Simulation summary

According to PET-OMAD-S (machine-learned potential), Cd₈SSe₄Te₃ (P3m1) (-0.5% biaxial strain in the (0001) plane) has an atomic volume of 29.7 Å^3/atom. According to r2SCAN meta-GGA, ordered Hf₀.₃₇₅Zr₀.₆₂₅N (P6̄m2) (P-6m2 order with 38% unlike pairs) has an electronic DOS in a window of about ±0.4 eV centered on the Fermi energy of 0.243 states/eV per atom.